## MgCu5Cd4(100) (P4/m)
DFT (r2SCAN) results
workfunction: 4.22 eV

## hollandite KV4O8(110)
DFT (r2SCAN) results
workfunction: 3.30 eV

## LuHfPt2Sn2(110) (I-42d)
DFT (r2SCAN) results
workfunction: 4.15 eV

## Sc3Hf2TaB12 (P6/mmm), (10-11) surface
DFT (r2SCAN) results
workfunction: 3.75 eV